First-principles data

crystal  theory  remark  rate constant k(25 °C) per path for descent of the step by the exchange mechanism [s⁻¹]  rate constant k(100 °C) per path for descent of the step by the exchange mechanism [s⁻¹]  rate constant k(250 °C) per path for descent of the step by the exchange mechanism [s⁻¹]  rate constant k(400 °C) per path for descent of the step by the exchange mechanism [s⁻¹]
Mg/Cu(100), single adatom at a close-packed step  transition-state theory on RPBE with r2SCAN+rVV10's prefactor  the same calculation in r2SCAN+rVV10 missed its lab check on barriers; the prefactor is assumed, and may be tenfold off  18000  880000  7.2e+07  8.3e+08
Ti/Pt(100), single adatom at a close-packed step  transition-state theory on r2SCAN+rVV10  this method missed its lab check on barriers; the adatom is metastable, as it's lower once it enters or rearranges the surface; the program warned about an electronic state; the prefactor is assumed, and may be tenfold off  1.2e+06  2.4e+07  7.5e+08  5.1e+09
a single Ir adatom at a B step (with a triangular microfacet) of Pd(111)  transition-state theory on r2SCAN+rVV10 with PBEsol's prefactor  this method missed its lab check on barriers; the adatom is metastable, as it's lower once it enters or rearranges the surface; the slab's magnetism may be an artefact; the prefactor is assumed, and may be tenfold off; only a scale, as the barrier is under 3 kT  1.1e+12  1.3e+12  1.5e+12  1.6e+12
single Rh atom adsorbed at the B step edge (triangular microfacet) of Al(111)  transition-state theory on PBEsol with r2SCAN+rVV10's prefactor  the same calculation in r2SCAN+rVV10 missed its lab check on barriers; the adatom is metastable, as it's lower once it enters or rearranges the surface; the prefactor is assumed, and may be tenfold off; only a scale, as the barrier is under 3 kT  2.3e+12  2.4e+12  2.6e+12  2.6e+12